First-principles data

r²SCAN gives near-interface Ge_Zn plus H in an a-HfO2/a-InGaZn4O7 stack (2.3 Å into the a-InGaZn4O7 from interface 1) (remark: one site in one model; shallow levels aren't counted) a lowest-formation-energy charge state across the whole amorphous InGaZn4O7 band gap of 3 e.

r²SCAN with HSE06 band edges gives Cr on Zn's site in ZnInGaO4 (R3m) (remark: less sure for a partly filled d or f shell; an unsure finite-size correction; the carriers may be the host's own; a charge may not be stable; the host's gap may be too narrow; this method missed its lab check) a (+4/+3) thermodynamic transition level above the valence band edge of 0.36 eV and a (+4/+3) thermodynamic transition level below the conduction band edge of 2.66 eV.

r²SCAN with a full core hole predicts that an O atom (neighbours In at 2.10 Å (which has 5 O), In at 2.15 Å (6 O), In at 2.19 Å (5 O), In at 2.32 Å (6 O)) in non-crystalline In–Ga–Zn oxide with [In]:[Ga]:[Zn] = 10:1:1 (sample 2, generated by quenching, no defect introduced, smeared by 1 eV, energy axis anchored to the peak position measured for ZnO) (remark: not checked against measurements; a learned potential made the glass) has an oxygen K-edge photoabsorption cross section at peak 1 of 3 of 1.28 Mb, an O K-edge XANES peak height (absolute cross section, 2nd of 3 peaks) of 0.63 Mb and a maximum cross-section of the 3rd of 3 peaks in the O K-edge absorption spectrum of 0.39 Mb.

DD-RSH-CAM gives Ti on the Ga site (Ti_Ga) in GaN (remark: less sure for a partly filled d or f shell; this method missed its lab check) a (+1/0) thermodynamic transition level above the valence band edge of 3.26 eV and a (+1/0) thermodynamic transition level below the conduction band edge of 0.38 eV.

r²SCAN predicts that an O atom (bonded to 1 In, 2 Ga and 1 Zn at 1.90 to 2.24 Å) in amorphous In-Ga-Zn oxide (In:Ga:Zn = 1:3:2) (defect-free, quenched sample 2) (remark: such values missed their lab check; a learned potential made the glass; the sign means little, as η is near 1) has a C_Q (e²qQ/h) of ¹⁷O of -2.30 MHz and an asymmetry ηQ of the quadrupole coupling tensor of 0.91.

r²SCAN+rVV10 gives a shorted capacitor of polar (Pca21) HfO2 (111) between N-ended VN(111) electrodes (6 cation planes thick, rock-salt VN strained to fit the film, abrupt single-domain model, polarization counted from cubic fluorite) (remark: not checked against measurements) a mean out-of-plane polar cation–anion displacement δz in the bulk crystal of 0.17 Å.

r²SCAN predicts that an O atom (bonded to 3 Ga; 2.73 Å from the defect) at interstitial H (charge -1; as H on metal; nearest metals Ga at 1.6 Å, Ga at 2.2 Å, Ga at 2.5 Å, Ga at 2.6 Å and Ga at 3.2 Å) in a-Ga2O3 (remark: such values missed their lab check; a learned potential made the glass; usually not the lowest form at this charge; includes a lasting rearrangement of the glass) has a C_Q (e²qQ/h) of ¹⁷O of 3.38 MHz and an asymmetry ηQ of the quadrupole coupling tensor of 0.73.

r²SCAN-D4/SMD//B3LYP-D4 gives the aqueous oxidation of the Si-Si bond of Si(OH)3-SiH3 (a cluster model of silicon) by H2O2 (2 further explicit waters, etchant at 1 mol/L, multistep oxidation) (remark: this method missed its lab check; the change with temperature is unreliable) a per-bond log10 TST rate (rate in s⁻¹) for 1 M etchant at T = 80 °C of 2.1.

scalar-relativistic Hartree-Fock predicts that the Mg + Se system (two neutral atoms in free space) (lowest potential curve found, separated-atom asymptote set to zero) (remark: not checked against measurements) has an interaction energy ΔE_int at 1.8 Å of 2.332 eV, an interaction energy ΔE_int at 2 Å of 0.323 eV and an interaction energy ΔE_int at 2.2 Å of -0.802 eV.

HSE06 gives near-interfacial V_O in an amorphous Al2O3/In3GaZn2O8 bilayer, both layers amorphous (0.1 Å deep in the a-In3GaZn2O8 layer measured from interface 1, bonded to 1 Al, 1 Ga and 1 In) (remark: one site in one model) a spin-only total magnetic moment of the supercell, charge state +2 of 0.00 Bohr magnetons and a shortest distance between neighbouring atoms across the vacancy, Al-In, charge state +2 of 3.11 Å.

rev-vdW-DF2 on r²SCAN+rVV10 geometries predicts that one CO2 molecule in SiOCN (amorphous, 11 at% H, model formula Si40O40N18C10H14) (at one cell's bottleneck, in a ring of 8 Si, 1 C, 2 N and 5 O atoms, centred 2.17 Å from the nearest atom of the undisturbed glass, closest contact C to H 2.35 Å) (remark: not checked against measurements; the glass is a bond-switching model; for the intact gas, which may also react with the glass) has an energy barrier for permeation from the gas phase to the highest saddle point on the most favourable path through the glass of 0.11 eV and an ETS − E_min for diffusion (TS: highest point of the easiest path through the glass, min: lowest-energy site) of 0.52 eV.

r²SCAN-D4/SMD//B3LYP-D4 gives the Si–H bond-breaking reaction of SiH(GeH3)F–H, a cluster model for SiGe, with HF2⁻(aq) (3 additional explicit H₂O, etchant at 1 mol L⁻¹, associative reaction path) (remark: this method missed its lab check; in ωB97M-V/SMD it lies below a neighboring minimum, so is no barrier from that side) a Gibbs free energy difference ΔG at 25 °C of transition state 1 (Si-F formation accompanied by H transfer) with respect to the sum of the isolated reactants of 21.9 kJ/mol.